First-principles data

fluorinated monoclinic ZrO2(001), with 7.5 bridging F per nm², recoil ejection of O from the surface, kick along the outward normal to the O atom, which has 2 O-Zr bonds to the surface and lies 0.22 Å below the highest atom, 1.07 nm² cell at 0 K, one trajectory after a recoil of 10.43 eV / r²SCAN molecular dynamics / oxygen height increase Δh at 4.94 fs: 0.54 angstrom / oxygen height increase Δh at 10.75 fs: 1.07 angstrom / oxygen height increase Δh at 16.94 fs: 1.50 angstrom / oxygen height increase Δh at 25.94 fs: 2.03 angstrom / oxygen height increase Δh at 36.87 fs: 2.55 angstrom / oxygen height increase Δh at 49.99 fs: 3.06 angstrom
initially bare TiN(100), then modified (N replaced by 2 O: 5.6 per nm²), recoil ejection of O from the surface, kick along the outward normal to the O atom, which has 2 O-Ti bonds to the surface and lies 0.02 Å below the highest atom, 0.71 nm² cell at 0 K, one trajectory after a recoil of 11.93 eV / r²SCAN molecular dynamics / oxygen height increase Δh at 4.6 fs: 0.54 angstrom / oxygen height increase Δh at 9.68 fs: 1.07 angstrom / oxygen height increase Δh at 14.42 fs: 1.51 angstrom / oxygen height increase Δh at 20.62 fs: 2.03 angstrom / oxygen height increase Δh at 27.34 fs: 2.53 angstrom / oxygen height increase Δh at 34.65 fs: 3.01 angstrom
bare rutile SnO2(110), recoil ejection of O from the surface, kick along the outward normal to the O atom, which has 2 O-Sn bonds to the surface and is outermost, 1.29 nm² cell at 0 K, one trajectory after a recoil of 6.169 eV / r²SCAN molecular dynamics / oxygen height increase Δh at 6.53 fs: 0.53 angstrom / oxygen height increase Δh at 14.99 fs: 1.06 angstrom / oxygen height increase Δh at 26.75 fs: 1.58 angstrom / oxygen height increase Δh at 40.36 fs: 2.02 angstrom / oxygen height increase Δh at 61.36 fs: 2.53 angstrom
MgO(100) surface without adsorbates, recoil ejection of O from the surface, kick 25° from the outward normal at a random open azimuth to the O atom, which has 5 O-Mg bonds to the surface and is outermost, 1.41 nm² cell at 0 K, one trajectory after a recoil of 13.17 eV / r²SCAN molecular dynamics / oxygen height increase Δh at 5.06 fs: 0.57 angstrom / oxygen height increase Δh at 9.69 fs: 1.06 angstrom / oxygen height increase Δh at 14.81 fs: 1.55 angstrom / oxygen height increase Δh at 20.61 fs: 2.04 angstrom / oxygen height increase Δh at 27.19 fs: 2.52 angstrom / oxygen height increase Δh at 35.82 fs: 3.07 angstrom
α-cristobalite SiO2(101) with 4.9 F per nm², recoil ejection of O from the surface, kick along the outward normal to the O atom, which has 2 O-Si bonds to the surface and lies 1.42 Å below the highest atom, 1.63 nm² cell at 0 K, one trajectory after a recoil of 11.92 eV / r²SCAN molecular dynamics / oxygen height increase Δh at 4.61 fs: 0.54 angstrom / oxygen height increase Δh at 10.01 fs: 1.07 angstrom / oxygen height increase Δh at 17.61 fs: 1.58 angstrom / oxygen height increase Δh at 26.79 fs: 2.02 angstrom / oxygen height increase Δh at 41.49 fs: 2.54 angstrom / oxygen height increase Δh at 62.49 fs: 3.02 angstrom
W(110), with half a layer of O in threefold hollows (2×1), recoil ejection of O from the surface, kick along the outward normal to the O atom, which has 3 O-W bonds to the surface and is outermost, 1.13 nm² cell at 0 K, one trajectory after a recoil of 7.778 eV / r²SCAN molecular dynamics / oxygen height increase Δh at 5.77 fs: 0.54 angstrom / oxygen height increase Δh at 12.93 fs: 1.06 angstrom / oxygen height increase Δh at 23.18 fs: 1.58 angstrom / oxygen height increase Δh at 34.59 fs: 2.02 angstrom / oxygen height increase Δh at 51.92 fs: 2.53 angstrom